- an extra Ir atom in amorphous Nb2O5, charge -1, mean over cells' lowest sites: DFT-r2SCAN (remark: a learned potential made the glass) Q_B(Ir) 0.04 e, net magnetic moment (spin) 0.0 μB
- bare Ir(111), surface Ir atom (bonded to 9 Ir, and to 2 C of the adsorbate; 0.1 Å above the adsorbate-free surface's top heavy atom) beside intact adsorbed RuCp2, coverage 0.98 per nm²: r2SCAN on r2SCAN+rVV10 geometries (remark: partly dissociated, with a bond stretched by over 18%; at best metastable, as a reacted form is lower) Ir Bader charge (ground state) 0.05 e, Ir Bader charge (core-hole state, incl. hole charge) -0.11 e
- NiSi (space group Pnma), Ir_Si defect: DFT-r2SCAN net Bader charge of iridium -0.86 e, atomic magnetic moment of iridium 0 μB, relaxation volume 2.6 Å3, d_min(Ir-Ni) 2.45 Å, d_min(Ir-Si) 2.47 Å
- NbSi2 (space group P6_222), Ir_Nb defect: DFT-r2SCAN net Bader charge of iridium -1.17 e, atomic magnetic moment of iridium 0 μB, relaxation volume -5.3 Å3, d_min(Ir-Si) 2.59 Å, d_min(Ir-Nb) 3.25 Å
- extra Ir atom in organosilicate glass (SiCOH) with CH2 as a quarter of its bridges, charge +2, mean over cells' lowest sites: DFT-r2SCAN (remark: the glass is a bond-switching model; an electronic state is unsure) Q_B(Ir) 0.31 e, net magnetic moment (spin) 1 μB